When the aqueous cleavage of the Si-O bond of SiF3-OSi(OSiH3)3 (a cluster model of SiO2) by HF with H3O⁺ (3 further explicit waters, etchant at 1 mol/L, its parts already together, an alternative to the lowest path found, associative path) is calculated with ωB97M-V/C-PCM//B3LYP-D4 (remark: this method missed its lab check), the largest free energy barrier at 25 °C measured from the reactants or any preceding minimum is 57.8 kJ/mol.